Relaxed structures from a DFT study of the reaction Si-N + HCl → Si-Cl + H-N of one molecule with one Si-N bond in amorphous Si4O5N2

They can include metastable forms, forms that only their symmetry keeps from distorting, and reference structures, such as a clean host or a free molecule. Many lattices were held, and may come from another functional. Learned potentials proposed many of the starting structures, and made any amorphous part.

A cell of the film with the gas or its products, at a minimum along the reaction's path (1 Cl, 1 H, 20 N, 50 O and 40 Si atoms), relaxed in r2SCAN+rVV10:
112
Lattice="11.6007 0.2662 -0.1371 0.2662 11.3805 0.1104 -0.1371 0.1104 11.2703" pbc="T T T"
O 8.366 3.039 0.3
N 5.772 4 0.465
O 10.602 6.372 0.526
Si 4.76 7.824 0.481
Si 4.15 3.351 0.622
O 5.872 6.659 0.622
O 3.078 4.559 0.685
O 3.314 7.17 0.794
Si 2.259 5.948 0.854
O 10.135 9.154 1.024
Si 4.384 10.604 1.117
Si 7.174 3.458 1.328
O 4.822 9.093 1.47
N 0.164 0.624 1.581
O 5.246 0.143 1.655
O 2.962 11.059 1.729
N 9.058 11.542 1.652
O 4.093 2.525 2.006
Si 11.12 5.944 1.982
Si 10.245 0.882 2.196
O 10.767 4.363 2.214
Si 9.433 9.986 2.232
N 6.706 2.169 2.308
O 8.064 4.42 2.336
N 1.252 5.901 2.299
Si 1.51 0.077 2.596
Si 5.191 1.469 2.575
Si 7.914 1.092 2.799
N 9.415 2.093 3.019
Si 9.433 3.815 3.002
O 10.189 6.797 2.985
O 10.678 10.74 3.222
N 8.727 9.061 3.45
O 1.851 1.238 3.646
O 1.486 10.095 3.593
O 2.176 3.822 3.797
Si 1.783 5.385 3.886
O 4.635 1.045 4.016
O 6.267 8.619 4.026
N 7.537 11.461 4
Si 9.721 7.848 4.101
Si 7.354 9.88 4.312
Si 11.753 10.089 4.334
O 9.663 4.379 4.507
O 3.054 6.203 4.497
Si 1.905 2.487 4.678
Cl 6.018 4.208 4.809
N 11.241 8.519 4.751
N 0.478 5.546 5.058
Si 11.083 4.431 5.284
O 8.941 7.131 5.312
N 0.395 2.692 5.435
O 11.644 11.162 5.52
Si 4.275 0.987 5.558
Si 5.892 8.413 5.61
O 4.314 8.177 5.761
N 3.129 2.248 5.889
Si 3.328 6.929 5.94
Si 0.376 7.049 5.945
N 6.771 9.82 6.012
H 6.295 4.262 6.075
O 3.662 11.035 6.066
O 1.874 7.528 6.364
O 5.586 0.946 6.525
O 6.61 7.206 6.468
Si 8.2 7.166 6.767
N 10.765 4.269 6.97
Si 0.082 2.566 7.144
O 3.954 5.941 7.068
Si 11.686 11.215 7.132
N 11.05 7.134 7.243
Si 6.751 11.053 7.164
O 11.081 1.373 7.458
Si 2.935 2.491 7.58
O 8.769 8.436 7.636
Si 3.134 10.911 7.599
N 8.642 5.808 7.69
O 10.781 10.023 7.718
O 1.576 10.561 7.703
O 8.25 11.521 7.679
Si 10.35 5.63 7.84
O 6.256 4.608 7.867
O 1.42 2.922 7.976
Si 10.343 8.506 8.081
O 3.915 3.603 8.175
Si 4.684 5.002 8.161
O 3.927 9.703 8.297
N 3.171 0.993 8.376
Si 7.679 4.827 8.666
N 6.346 10.61 8.856
O 8.54 3.484 9.006
Si 7.915 11.191 9.266
O 10.771 5.539 9.396
Si 4.917 9.982 9.554
O 4.684 5.644 9.662
N 10.688 8.27 9.77
O 7.775 1.186 9.979
O 8.845 10.124 10.038
Si 2.978 1.03 10.09
O 7.278 5.548 10.08
Si 8.757 2.433 10.241
O 4.989 8.535 10.282
Si 11.194 6.742 10.392
O 1.375 1.006 10.479
O 10.324 1.977 10.47
O 11.343 10.83 10.626
O 3.59 2.407 10.719
Si 10.233 9.642 10.712
N 4.108 11.005 10.71
Si 5.839 5.553 10.829
O 1.175 6.323 10.835
Si -0.078 0.691 11.097

A cell of the film with the gas or its products, at a minimum along the reaction's path (1 Cl, 1 H, 20 N, 50 O and 40 Si atoms), relaxed in r2SCAN+rVV10:
112
Lattice="11.6007 0.2662 -0.1371 0.2662 11.3805 0.1104 -0.1371 0.1104 11.2703" pbc="T T T"
O 8.324 3.057 0.308
N 5.745 4.017 0.469
O 10.61 6.507 0.517
Si 4.753 7.83 0.466
Si 4.124 3.371 0.597
O 5.882 6.681 0.579
O 3.037 4.568 0.663
Si 2.252 5.974 0.846
O 3.326 7.174 0.826
O 10.11 9.282 1.032
Si 4.361 10.624 1.088
Si 7.142 3.472 1.35
O 4.825 9.118 1.436
O 5.233 0.159 1.622
N 0.121 0.63 1.56
N 8.68 0.269 1.737
O 2.944 11.091 1.704
O 4.044 2.529 1.976
Si 11.122 6.039 1.961
O 10.74 4.467 2.141
Si 10.199 0.957 2.194
N 6.665 2.199 2.346
O 8.032 4.463 2.337
N 1.253 5.959 2.293
Si 9.424 10.094 2.262
Si 5.153 1.488 2.533
Si 1.48 0.102 2.561
N 9.514 2.228 3.023
Si 9.439 3.939 2.994
O 10.203 6.897 2.971
Si 7.932 1.383 3.164
O 10.679 10.806 3.27
N 8.733 9.125 3.463
O 1.822 1.274 3.607
O 1.49 10.114 3.557
O 2.153 3.863 3.772
Si 1.783 5.432 3.876
O 4.627 1.007 3.989
O 6.281 8.527 4.03
Si 9.738 7.908 4.117
N 7.486 11.434 4.101
Si 7.353 9.773 4.325
O 9.721 4.578 4.454
O 3.068 6.228 4.492
Si 0.178 9.871 4.474
Si 1.869 2.522 4.642
H 6.73 0.508 4.759
N 11.245 8.577 4.771
Cl 7.596 2.605 5.11
N 0.507 5.608 5.068
Si 11.097 4.503 5.279
O 8.918 7.203 5.307
N 0.369 2.74 5.408
Si 4.166 0.945 5.516
O 11.748 11.196 5.539
Si 5.878 8.357 5.618
N 3.108 2.27 5.843
O 4.301 8.188 5.765
Si 3.316 6.937 5.947
Si 0.379 7.098 5.959
N 6.755 9.772 6.004
O 3.478 11.044 6.023
O 1.879 7.566 6.381
O 5.464 0.796 6.494
O 6.596 7.162 6.473
Si 8.19 7.164 6.772
N 10.773 4.32 6.96
O 3.952 5.937 7.05
Si 0.059 2.6 7.117
Si 11.669 11.243 7.15
N 11.029 7.181 7.239
Si 6.687 10.982 7.198
O 11.063 1.409 7.441
Si 2.919 2.508 7.543
Si 3.062 10.92 7.596
N 8.645 5.82 7.691
O 8.725 8.445 7.651
O 10.701 10.068 7.665
O 8.178 11.506 7.67
O 6.256 4.604 7.841
Si 10.348 5.666 7.846
O 1.519 10.551 7.824
O 1.409 2.946 7.938
O 3.911 3.6 8.139
Si 4.703 4.988 8.13
Si 10.305 8.55 8.07
O 3.924 9.729 8.239
N 3.133 1.008 8.345
Si 7.663 4.818 8.632
N 6.315 10.583 8.881
O 8.539 3.492 9
Si 7.875 11.212 9.271
O 10.781 5.593 9.401
Si 4.861 9.981 9.54
O 4.674 5.629 9.639
N 10.68 8.333 9.754
O 7.732 1.209 9.973
O 8.82 10.16 10.039
Si 2.946 1.059 10.062
O 7.271 5.539 10.058
Si 8.716 2.457 10.247
O 4.904 8.528 10.249
Si 11.202 6.813 10.375
O 1.348 1.06 10.468
O 10.281 1.997 10.478
O 11.331 10.873 10.579
O 3.581 2.425 10.687
Si 10.216 9.697 10.705
N 4.06 11.019 10.681
Si 5.834 5.553 10.802
O 1.182 6.387 10.824
Si -0.104 0.727 11.081

A cell of the film after the reaction (1 Cl, 1 H, 20 N, 50 O and 40 Si atoms), relaxed in r2SCAN+rVV10:
112
Lattice="11.6007 0.2662 -0.1371 0.2662 11.3805 0.1104 -0.1371 0.1104 11.2703" pbc="T T T"
O 8.249 3.022 0.326
N 5.738 4.05 0.53
O 10.629 6.502 0.541
Si 4.791 7.91 0.494
O 5.895 6.737 0.61
Si 4.101 3.431 0.65
O 3.055 4.668 0.673
Si 2.281 6.075 0.898
O 3.359 7.285 0.916
Si 4.32 10.703 1.019
O 10.139 9.224 1.056
O 5.063 0.461 1.378
Si 7.131 3.486 1.412
O 4.947 9.253 1.408
N 0.151 0.628 1.561
O 2.913 11.032 1.715
N 9.03 11.583 1.77
Si 11.139 6.072 1.997
O 4.043 2.691 2.086
Si 10.23 0.984 2.171
O 10.78 4.5 2.194
O 8.042 4.509 2.338
N 1.266 6.02 2.335
Si 9.478 10.039 2.295
H 6.721 10.761 2.316
N 6.669 2.237 2.479
Si 1.48 0.096 2.587
Si 5.114 1.562 2.569
N 9.445 2.245 2.861
Si 7.859 1.092 2.965
Si 9.447 3.924 2.957
O 10.203 6.902 3.014
O 10.705 10.794 3.264
N 6.991 11.069 3.251
N 8.767 9.119 3.529
O 1.808 1.29 3.615
O 1.502 10.124 3.614
O 2.118 3.882 3.781
Si 1.771 5.45 3.911
O 4.551 1.036 3.981
O 6.295 8.348 4.068
Si 9.752 7.897 4.184
Si 7.247 9.705 4.189
O 9.658 4.46 4.483
O 3.062 6.223 4.545
Si 0.177 9.881 4.51
Si 1.859 2.538 4.652
N 11.257 8.583 4.818
Cl 8.268 1.043 5.042
N 0.47 5.61 5.086
Si 11.059 4.494 5.289
N 0.361 2.746 5.431
O 8.932 7.166 5.363
Si 4.18 0.989 5.526
O 11.724 11.22 5.559
Si 5.894 8.369 5.659
N 3.111 2.315 5.849
O 4.313 8.204 5.804
N 6.736 9.86 5.885
Si 3.33 6.95 5.987
Si 0.386 7.099 5.995
O 3.5 11.087 6.035
O 1.886 7.557 6.422
O 5.49 0.899 6.493
O 6.612 7.242 6.595
Si 8.213 7.191 6.836
N 10.752 4.333 6.979
Si 0.063 2.627 7.141
O 3.979 5.96 7.089
Si 6.717 11.047 7.125
Si 11.661 11.279 7.169
N 11.042 7.196 7.276
O 11.059 1.442 7.473
Si 2.925 2.554 7.545
Si 3.062 10.961 7.597
O 8.751 8.496 7.661
O 10.72 10.096 7.712
O 8.2 11.494 7.706
N 8.666 5.858 7.775
O 1.519 10.601 7.824
O 1.415 2.996 7.948
O 6.277 4.634 7.885
Si 10.373 5.682 7.889
Si 10.327 8.574 8.095
O 3.926 3.627 8.17
Si 4.721 5.015 8.176
O 3.891 9.733 8.214
N 3.132 1.055 8.344
Si 7.675 4.845 8.699
N 6.29 10.587 8.819
O 8.526 3.496 9.041
Si 7.842 11.182 9.284
O 10.86 5.602 9.43
Si 4.836 9.995 9.5
O 4.692 5.653 9.684
N 10.671 8.341 9.777
O 7.705 1.187 9.981
Si 2.917 1.106 10.056
O 7.282 5.556 10.124
O 8.767 10.134 10.096
Si 8.68 2.439 10.277
O 4.895 8.56 10.25
O 1.313 1.081 10.441
Si 11.231 6.841 10.408
O 10.248 1.999 10.523
O 11.288 10.883 10.596
N 3.991 11.025 10.62
Si 10.19 9.693 10.731
O 3.527 2.455 10.765
Si 5.84 5.582 10.862
O 1.213 6.508 10.878
Si -0.119 0.731 11.088

A cell of the film after the reaction (1 Cl, 1 H, 20 N, 50 O and 40 Si atoms), relaxed in r2SCAN+rVV10:
112
Lattice="11.5754 -0.0399 0.2041 -0.0436 11.2367 -0.0769 0.205 -0.0752 11.602" pbc="T T T"
N 1.183 5.168 0.21
O 4.794 5.98 0.334
O 0.733 7.811 0.346
O 3.263 8.77 0.298
O 8.959 8.059 0.396
O 9 1.206 0.482
Si 10.458 0.527 0.668
H 9.495 5.698 0.757
O 6.364 0.954 1.032
Si 2.041 8.31 1.238
O 6.125 8.793 1.344
N 10.27 6.053 1.354
Cl 8.497 3.971 1.568
Si 2.495 0.081 1.762
Si 4.145 5.993 1.831
Si 1.771 5.389 1.888
Si 9.475 7.618 1.86
O 11.2 3.076 2.03
N 2.654 6.883 1.96
N 1.561 9.805 2.018
O 4.028 11.075 2.035
N 3.223 4.47 2.188
N 11.031 0.343 2.291
Si 5.362 0.825 2.305
N 1.965 1.616 2.44
O 10.571 8.697 2.394
Si 10.451 4.489 2.511
Si 6.438 7.867 2.638
Si 0.238 1.845 2.683
O 4.694 2.256 2.695
O 5.361 6.633 2.72
Si 11.521 9.998 2.741
Si 3.204 2.875 2.948
N 0.44 5.367 2.948
N 8.133 7.362 2.863
O 6.213 0.16 3.49
O 9.776 4.287 4.009
N 6.529 8.751 4.13
O 11.589 10.096 4.356
N 11.47 2.238 4.531
Si 8.07 8.03 4.47
N 2.771 3.046 4.605
Si 0.463 5.826 4.605
O 9.132 9.226 4.598
Si 6.258 10.347 4.635
O 8.695 1.948 4.871
Si 9.938 3 4.965
Si 1.148 2.986 5.246
O 10.586 6.519 5.251
N 1.343 7.087 5.423
Si 10.354 9.942 5.362
O 0.693 4.52 5.539
O 4.977 10.386 5.616
O 7.409 10.973 5.605
O 8.092 6.992 5.699
O 10.015 0.102 6.083
Si 8.565 0.821 6.053
O 4.549 1.648 6.11
Si 3.329 2.686 6.199
Si 11.357 7.481 6.334
O 9.948 3.448 6.533
O 10.737 8.941 6.542
N 1.697 2.298 6.724
Si 4.816 0.253 6.856
Si 1.903 7.157 7.05
O 2.64 8.579 7.159
O 3.841 3.802 7.255
Si 8.012 6.65 7.272
O 7.239 5.257 7.54
N 8.447 1.489 7.621
O 3.445 11.031 7.556
O 2.831 6.053 7.697
N 0.31 7.222 7.741
O 7.13 7.846 7.881
O 5.997 0.398 7.956
Si 9.599 2.742 7.962
O 9.416 6.577 8.08
Si 3.439 9.531 8.133
Si 1.057 2.418 8.312
O 4.977 9.065 8.312
O 6.348 2.947 8.424
Si 3.024 4.619 8.389
Si 7.018 1.475 8.57
O 11.006 2.238 8.566
Si 7.253 4.233 8.8
Si 5.912 7.918 8.911
O 8.812 3.749 8.985
N 1.568 3.907 9.023
Si 10.591 7.216 9.034
O 1.717 1.221 9.224
O 5.028 6.608 9.181
O 9.904 8.601 9.608
O 2.816 9.568 9.604
N 3.706 4.641 9.973
O 7.346 1.295 10.144
O 6.596 4.846 10.15
O 11.044 6.332 10.341
Si 5.104 5.493 10.378
O 6.555 8.094 10.387
Si 2.214 4.094 10.651
Si 1.77 1.256 10.842
Si 9.366 9.255 11.003
Si 3.565 10.005 10.962
O 5.183 10.237 10.955
N 7.903 10.165 11.189
O 0.207 1.312 11.268
O 2.411 2.658 11.351
Si 6.446 9.303 11.431
Si 7.763 0.618 11.549
Si 0.239 6.324 11.547
N 2.699 0.074 11.629
O 10.56 10.197 11.55

A cell of the film with the gas or its products, at a minimum along the reaction's path (1 Cl, 1 H, 20 N, 50 O and 40 Si atoms), relaxed in r2SCAN+rVV10:
112
Lattice="11.6314 -0.2561 0.1706 -0.2457 10.8403 -0.216 0.1691 -0.2202 11.2723" pbc="T T T"
O 3.514 6.406 0.085
Si 8.272 3.39 0.174
O 6.823 9.866 0.229
N 11.242 9.122 0.569
N 8.359 8.055 0.669
O 10.59 0.764 0.779
O 5.26 0.972 0.875
O 7.831 4.793 0.895
O 2.027 8.245 0.88
O 5.313 4.981 1.028
N 2.637 1.837 1.268
O 8.984 2.605 1.431
Si 9.855 8.454 1.369
Si 3.004 7.101 1.464
Si 0.63 8.68 1.572
Si 7.599 9.405 1.611
O 0.145 2.962 1.767
Si 10.361 1.883 1.937
Si 6.652 5.028 1.938
Si 4.097 1.305 1.958
N 10.882 7.399 2.246
Si 1.578 2.548 2.444
O 4.245 7.585 2.421
N 9.077 9.659 2.406
O 2.064 6.258 2.457
O 6.642 6.481 2.646
O 6.437 9.67 2.696
O 4.502 2.578 2.862
N 1.084 9.531 2.939
O 3.775 0.076 3.012
O 6.718 3.906 3.096
O 2.043 3.861 3.281
N 10.227 1.32 3.546
Si 5.31 6.934 3.459
Si 1.464 5.311 3.615
N 1.44 1.353 3.666
O 6.607 1.367 3.661
O 11.466 5.137 3.678
Si 10.686 6.571 3.716
Si 2.356 -0.106 3.8
Si 5.813 2.757 3.762
Si 9.623 -0.249 4.012
Si 6.719 -0.152 4.162
O 4.64 5.622 4.196
O 9.137 6.295 4.165
Si 0.331 9.387 4.494
O 5.903 7.873 4.627
Si 11.568 1.107 4.655
N -0.103 7.774 4.745
N 10.741 10.317 4.822
O 5.257 10.326 4.933
N 8.208 -0.257 4.991
O 1.769 5.846 5.145
N 1.797 10.088 5.228
N 5.384 3.192 5.367
Si 5.345 4.938 5.506
O 6.843 5.538 5.494
Si 8.425 5.752 5.527
Si 5.287 8.893 5.695
O 0.097 2.354 5.751
O 9.04 4.301 5.879
Si 0.809 6.918 5.923
O 3.8 8.43 5.971
Si 8.202 0.534 6.51
O 9.121 1.846 6.479
Si 2.516 9.232 6.538
Si 5.408 2.132 6.742
O 8.753 6.759 6.749
O 6.755 1.226 6.751
O 4.589 5.413 6.855
O 1.531 7.993 6.891
O 11.313 5.994 7.032
O 4.266 1.018 7.097
Si 9.034 3.322 7.146
O 6.099 9.005 7.068
Si 11.521 2.033 7.531
N 8.353 10.367 7.636
Si 10.079 6.869 7.673
O 10.386 8.468 7.696
O 11.148 0.457 7.849
N 10.456 3.304 8.046
O 2.977 9.914 7.967
O 1.282 2.696 8.093
N 5.283 3.134 8.089
Si 10.012 10.011 8.128
O 7.837 3.683 8.214
Si 4.459 4.632 8.274
Si 6.888 9.696 8.307
Si 4.284 0.257 8.569
O 2.91 4.688 8.684
O 9.868 5.96 9.024
N 5.945 -0.055 9.241
H 8.267 1.54 9.24
Si 6.498 3.603 9.189
Si 1.647 3.832 9.205
O 7.452 8.469 9.232
Si 10.493 4.459 9.333
N 5.552 5.043 9.55
O 0.428 4.835 9.559
O 10.398 9.89 9.697
N 3.966 1.192 9.987
Cl 9.047 1.126 10.166
O 1.369 0.404 10.526
O 1.996 3.025 10.542
O 9.581 3.836 10.502
Si 5.663 1.139 10.566
N 6.792 2.595 10.571
Si 7.299 8.16 10.801
Si 2.52 1.526 10.858
Si 11.342 10.318 10.935
Si 5.219 5.773 11.043
O 6.1 7.131 11.086

A cell of the film with the gas or its products, at a minimum along the reaction's path (1 Cl, 1 H, 20 N, 50 O and 40 Si atoms), relaxed in r2SCAN+rVV10:
112
Lattice="11.6314 -0.2561 0.1706 -0.2457 10.8403 -0.216 0.1691 -0.2202 11.2723" pbc="T T T"
O 3.515 6.439 0.065
Si 8.269 3.395 0.159
O 6.964 9.97 0.168
N 11.225 9.083 0.522
N 8.338 8.055 0.67
O 10.608 0.717 0.848
O 5.228 0.948 0.852
O 7.833 4.789 0.9
O 2.029 8.266 0.877
O 5.316 5.034 1.014
N 2.608 1.828 1.25
O 8.962 2.568 1.4
Si 9.85 8.433 1.357
Si 3.007 7.118 1.452
Si 0.617 8.679 1.55
Si 7.629 9.436 1.599
O 0.12 2.976 1.764
Si 4.072 1.297 1.937
Si 10.347 1.879 1.942
Si 6.65 5.042 1.93
N 10.879 7.382 2.229
Si 1.558 2.552 2.429
O 2.066 6.268 2.44
O 4.249 7.597 2.41
N 9.096 9.645 2.413
O 6.652 6.493 2.641
O 6.437 9.714 2.642
O 4.484 2.569 2.841
N 1.041 9.551 2.915
O 3.748 0.07 2.99
O 6.687 3.92 3.085
O 2.046 3.867 3.25
Si 5.317 6.946 3.448
N 10.206 1.332 3.556
O 6.601 1.389 3.647
Si 1.468 5.316 3.594
N 1.421 1.367 3.661
Si 5.788 2.767 3.75
O 11.47 5.135 3.665
Si 10.684 6.564 3.705
Si 2.33 -0.099 3.778
Si 9.617 -0.246 4.014
Si 6.712 -0.132 4.137
O 4.643 5.643 4.194
O 9.139 6.281 4.162
Si 0.312 9.392 4.48
O 5.916 7.896 4.603
Si 11.553 1.118 4.658
N 10.729 10.326 4.83
N 11.523 7.518 4.9
O 5.242 10.339 4.895
N 8.193 -0.246 4.978
O 1.771 5.849 5.125
N 1.785 10.087 5.203
N 5.365 3.206 5.358
Si 5.347 4.952 5.503
O 6.848 5.545 5.493
Si 8.431 5.756 5.534
Si 5.278 8.909 5.663
O 0.084 2.363 5.754
O 9.047 4.313 5.91
Si 0.809 6.918 5.904
O 3.792 8.435 5.93
Si 8.188 0.547 6.503
O 9.11 1.857 6.489
Si 2.511 9.234 6.509
O 6.736 1.231 6.727
Si 5.399 2.147 6.736
O 8.764 6.786 6.737
O 4.594 5.427 6.854
O 1.533 7.992 6.869
O 11.316 5.998 7.02
O 6.073 9.022 7.045
O 4.252 1.037 7.085
Si 9.023 3.324 7.173
Si 11.521 2.036 7.535
N 8.342 10.357 7.609
Si 10.089 6.882 7.666
O 10.407 8.479 7.716
O 11.154 0.456 7.856
O 2.972 9.916 7.936
O 1.288 2.712 8.076
N 5.289 3.146 8.089
N 10.448 3.294 8.075
Si 9.994 10.02 8.121
O 7.838 3.729 8.232
Si 4.474 4.647 8.275
Si 6.87 9.711 8.276
Si 4.269 0.264 8.55
O 2.926 4.691 8.691
O 9.875 5.976 9.017
N 5.926 -0.052 9.227
Si 6.504 3.602 9.197
Si 1.652 3.843 9.195
O 7.44 8.485 9.206
Si 10.501 4.479 9.339
O 0.441 4.859 9.541
N 5.57 5.064 9.548
O 10.297 9.931 9.716
N 3.938 1.194 9.968
Cl 9.111 1.327 9.988
O 1.329 0.401 10.498
Si 5.638 1.151 10.549
O 1.968 3.022 10.532
O 9.599 3.884 10.529
N 6.768 2.597 10.59
H 8.589 0.351 10.671
Si 2.487 1.519 10.839
Si 7.313 8.198 10.778
Si 11.308 10.31 10.93
Si 5.226 5.822 11.027
O 6.075 7.213 11.074

A cell of the film after the reaction (1 Cl, 1 H, 20 N, 50 O and 40 Si atoms), relaxed in r2SCAN+rVV10:
112
Lattice="11.6314 -0.2561 0.1706 -0.2457 10.8403 -0.216 0.1691 -0.2202 11.2723" pbc="T T T"
O 3.533 6.351 0.025
O 6.873 9.896 0.236
Si 9.112 3.725 0.441
N 11.181 9.156 0.511
O 5.068 0.607 0.669
O 7.919 4.772 0.706
N 8.348 8.059 0.684
O 2.012 8.186 0.807
O 5.418 4.924 0.853
O 10.474 0.805 1.088
N 2.613 1.713 1.225
Si 3.029 7.07 1.394
Si 9.848 8.434 1.37
Si 0.614 8.669 1.464
Si 7.646 9.43 1.623
Si 4.076 1.1 1.829
Si 6.736 4.982 1.78
O 0.349 2.918 1.884
O 9.493 3.145 1.883
N 10.9 7.333 2.149
Si 10.541 1.958 2.212
O 4.31 7.575 2.293
Si 1.753 2.473 2.529
O 2.154 6.233 2.452
O 6.711 6.422 2.51
N 9.118 9.623 2.476
O 4.625 2.398 2.62
O 6.49 9.671 2.712
N 1.027 9.541 2.828
O 6.765 3.82 2.896
O 3.788 -0.057 2.956
O 2.253 3.822 3.29
Si 5.378 6.899 3.314
O 11.558 5.042 3.545
Si 2.134 10.638 3.538
O 6.703 1.333 3.649
Si 5.855 2.691 3.604
Si 1.553 5.238 3.568
Si 10.748 6.461 3.609
N 10.331 1.311 3.749
N 1.563 1.319 3.791
O 4.702 5.58 4.021
Si 9.695 -0.281 4.097
O 9.233 6.14 4.14
Si 6.791 -0.173 4.198
Si 0.354 9.289 4.406
O 5.958 7.805 4.513
Si 0.05 1.29 4.639
N -0.052 7.671 4.628
N 10.818 10.231 4.897
O 5.296 10.251 4.913
N 8.267 -0.244 5.064
O 1.736 5.712 5.137
N 1.852 9.908 5.107
N 5.344 3.162 5.178
Si 5.399 4.905 5.338
O 6.923 5.442 5.336
Si 8.484 5.727 5.532
Si 5.343 8.787 5.619
O 0.143 2.278 5.91
Si 0.772 6.814 5.863
O 3.863 8.301 5.913
O 9.073 4.348 6.12
Si 2.529 9.059 6.405
Si 8.171 0.595 6.572
O 6.687 1.233 6.646
O 9.111 1.892 6.634
Si 5.334 2.119 6.584
O 4.679 5.481 6.67
O 8.735 6.865 6.673
O 1.548 7.85 6.811
O 4.162 1.026 6.947
O 11.214 6.049 6.99
O 6.192 8.856 6.968
Si 9.038 3.338 7.365
Si 11.516 2.022 7.69
Si 10.019 6.959 7.672
N 8.221 10.472 7.749
O 2.836 9.829 7.794
N 5.264 3.176 7.872
O 10.286 8.554 7.9
O 11.067 0.477 8.022
Si 4.539 4.7 8.081
O 1.314 2.663 8.184
N 10.486 3.33 8.243
Si 6.774 9.65 8.259
Si 9.838 10.104 8.303
Si 4.075 0.197 8.374
O 7.827 3.633 8.418
O 3.008 4.695 8.487
O 9.877 6.015 9.014
N 5.69 -0.218 9.069
Si 6.357 3.496 9.124
Si 1.787 3.897 9.14
O 7.384 8.48 9.229
Si 10.749 4.65 9.344
O 0.713 5.093 9.263
N 5.566 5.04 9.426
N 3.655 1.006 9.827
O 9.987 10.155 9.914
Si 5.302 0.871 10.384
N 6.112 2.375 10.38
O 1.043 0.623 10.542
O 2.09 3.15 10.542
Cl 8.858 1.86 10.609
Si 2.36 1.554 10.816
Si 7.291 8.186 10.806
O 10.384 4.292 10.885
Si 5.239 5.76 10.923
O 6.098 7.129 11.041
Si 11.349 -0.386 11.275
H 6.499 2.604 11.287

A cell of the film after the reaction (1 Cl, 1 H, 20 N, 50 O and 40 Si atoms), relaxed in r2SCAN+rVV10:
112
Lattice="11.6007 0.2662 -0.1371 0.2662 11.3805 0.1104 -0.1371 0.1104 11.2703" pbc="T T T"
O 3.193 7.243 0.349
Si 4.693 7.797 0.322
O 8.356 3.094 0.36
N 5.754 3.901 0.429
Si 4.143 3.266 0.578
O 5.626 6.52 0.574
O 10.912 6.629 0.557
O 3.139 4.517 0.675
Si 2.336 5.913 0.703
O 10.207 9.202 1.024
Si 4.329 10.513 1.08
Cl 8.143 6.809 1.249
Si 7.092 3.38 1.356
O 4.688 8.981 1.415
N 0.154 0.641 1.58
Si 9.974 6.141 1.717
O 2.919 11.039 1.66
N 9.071 11.527 1.672
O 5.484 11.34 1.801
O 4.057 2.381 1.927
O 10.228 4.553 1.935
Si 10.246 0.889 2.214
N 6.654 2.015 2.224
Si 9.481 9.988 2.246
N 1.645 6.061 2.287
H 1.111 6.93 2.357
Si 5.151 1.337 2.525
Si 1.506 0.069 2.563
O 7.777 4.246 2.591
Si 7.904 1.049 2.806
N 9.391 2.083 3.038
Si 9.282 3.786 3.034
O 10.338 6.911 3.073
O 10.71 10.765 3.251
N 8.772 9.103 3.493
O 1.859 1.224 3.613
O 1.512 10.077 3.559
O 2.174 3.81 3.719
Si 1.891 5.397 3.858
O 4.627 0.987 3.994
O 6.295 8.649 4.043
N 7.567 11.482 4.077
Si 9.769 7.924 4.181
Si 7.387 9.897 4.351
O 9.74 4.412 4.451
Si 0.205 9.852 4.489
Si 1.917 2.484 4.63
O 3.166 6.117 4.582
N 11.288 8.569 4.822
N 0.563 5.575 5.034
Si 11.149 4.474 5.249
O 8.966 7.16 5.338
N 0.416 2.709 5.398
Si 4.259 0.938 5.532
O 11.752 11.215 5.516
Si 5.916 8.429 5.626
N 3.135 2.221 5.837
O 4.341 8.188 5.776
Si 3.382 6.918 5.976
Si 0.436 7.049 5.961
O 3.635 10.995 6.043
N 6.815 9.818 6.05
O 1.928 7.533 6.381
O 5.568 0.927 6.499
O 6.623 7.201 6.459
Si 8.204 7.163 6.785
N 10.805 4.296 6.939
Si 0.102 2.579 7.109
O 4 5.93 7.086
Si 11.723 11.218 7.131
N 11.078 7.127 7.243
Si 6.784 11.086 7.166
O 11.127 1.38 7.447
Si 2.941 2.448 7.533
Si 3.137 10.855 7.586
N 8.638 5.786 7.664
O 8.786 8.414 7.674
O 10.761 10.04 7.651
O 1.584 10.486 7.74
O 8.277 11.582 7.685
O 6.278 4.551 7.805
Si 10.34 5.631 7.833
O 1.445 2.923 7.937
O 3.962 3.523 8.092
Si 4.723 4.92 8.104
Si 10.373 8.518 8.062
N 3.149 0.949 8.338
O 3.99 9.679 8.271
Si 7.659 4.803 8.627
N 6.384 10.674 8.855
O 8.549 3.492 9.033
Si 7.955 11.232 9.275
O 10.659 5.571 9.419
Si 4.976 9.999 9.523
O 4.632 5.519 9.615
N 10.786 8.311 9.737
O 7.809 1.201 10.033
O 7.203 5.517 10.03
O 8.883 10.134 10.02
Si 2.963 0.995 10.05
O 5.174 8.56 10.239
Si 8.757 2.479 10.293
Si 11.29 6.756 10.325
O 1.37 1.024 10.467
O 10.327 2.032 10.512
O 3.59 2.376 10.638
O 11.353 10.876 10.598
O 1.226 6.069 10.669
Si 10.278 9.661 10.695
N 4.096 10.969 10.678
Si 5.767 5.45 10.78
Si -0.08 0.727 11.095
